When the (110) surface of cubic BAs (F-43m) (8.5 Å film) is calculated with DFT-PBE (remark: doubtful: it includes the strain energy of another functional's geometry), the surface energy per unit area is 1.49 J m-2.